Task: estimate the r2SCAN+rVV10 result for charge-compensated Al/Ce co-doped polar orthorhombic HfO$_{2}$ (Pca2_1) with Al on 12.5% and Ce on 6.25% of cation sites and vacancies on 3.12% of O sites (zero stress, one Hf$_{26}$Al$_{4}$Ce$_{2}$O$_{62}$ SQS supercell, coherent switching, oxygen moving across the cation planes, Pbcm pathway).
Answer: mean anion displacement between the two polarization states, relative to the cations 0.838 Å and anion effective charge Z$_{eff}$ averaged over its displacement -2.05 e

Q: What does r2SCAN+rVV10 give for Hf$_{0.5}$Zr$_{0.5}$O$_{2}$ (polar orthorhombic Pca2₁) doped with Gd on 6.25% of the cation sublattice and charge-balanced by vacancies on 1.56% of O sites ((001) film, -3% biaxial strain, Hf$_{15}$Zr$_{15}$Gd$_{2}$O$_{63}$ SQS cell, homogeneous polarization switching via the tetragonal phase)?
A: The mean anion displacement between the two polarization states, relative to the cations is 0.569 Å and the anion effective charge Z$_{eff}$ averaged over its displacement is -2.07 e.

Task: estimate the r2SCAN+rVV10 result for HfO$_{2}$ (polar orthorhombic Pca2₁) doped with Mg on 3.12% of the cation sublattice and charge-balanced by vacancies on 1.56% of O sites ((001) film, -2% biaxial strain, Hf$_{31}$MgO$_{63}$ SQS cell, homogeneous polarization switching with polar and spacer layers interchanged).
Answer: mean anion displacement between the two polarization states, relative to the cations 0.576 Å and anion effective charge Z$_{eff}$ averaged over its displacement -2.02 e

Task: estimate the r2SCAN+rVV10 result for Al$_{0.67}$Sc$_{0.33}$N (wurtzite), In content 16.7% of cation sites (no applied stress, one quasirandom Al$_{24}$Sc$_{16}$In$_{8}$N$_{48}$ supercell, single-domain homogeneous reversal by way of the h-BN-type structure).
Answer: mean anion displacement between the two polarization states, relative to the cations 1.109 Å and anion effective charge Z$_{eff}$ averaged over its displacement -3.02 e

Q: What does r2SCAN+rVV10 give for polar orthorhombic Hf$_{0.5}$Zr$_{0.5}$O$_{2}$ (space group 29) with a cation-site Ge fraction of 9.38% (zero stress, single Zr$_{15}$Hf$_{14}$Ge$_{3}$O$_{64}$ SQS cell, homogeneous polarization switching with polar and spacer layers interchanged)?
A: The mean anion displacement between the two polarization states, relative to the cations is 0.420 Å and the anion effective charge Z$_{eff}$ averaged over its displacement is -1.93 e.

Task: estimate the r2SCAN+rVV10 result for Hf$_{0.5}$Zr$_{0.5}$O$_{2}$ (polar orthorhombic Pca2₁) doped with Cd on 3.12% of the cation sublattice and charge-balanced by vacancies on 1.56% of O sites (zero stress, one Zr$_{16}$Hf$_{15}$CdO$_{63}$ SQS supercell, coherent switching, oxygen moving across the cation planes, Pbcm pathway).
Answer: mean anion displacement between the two polarization states, relative to the cations 0.693 Å and anion effective charge Z$_{eff}$ averaged over its displacement -2.02 e

Task: estimate the r2SCAN+rVV10 result for polar orthorhombic Hf$_{0.5}$Zr$_{0.5}$O$_{2}$ (space group 29) with a cation-site Ti fraction of 18.8% (cell relaxed to zero stress, single Hf$_{13}$Zr$_{13}$Ti$_{6}$O$_{64}$ SQS, all units switched together via the tetragonal structure) (remark: the tetragonal structure is distorted).
Answer: mean anion displacement between the two polarization states, relative to the cations 0.536 Å and anion effective charge Z$_{eff}$ averaged over its displacement -1.96 e

Task: estimate the r2SCAN+rVV10 result for polar orthorhombic HfO$_{2}$ containing Sn on 6.25% of cation sites and uncompensated V_O on 3.12% of O sites (zero stress, one Hf$_{30}$Sn$_{2}$O$_{62}$ SQS supercell, coherent switching, oxygen moving across the cation planes, Pbcm pathway).
Answer: mean anion displacement between the two polarization states, relative to the cations 0.673 Å and anion effective charge Z$_{eff}$ averaged over its displacement -2.13 e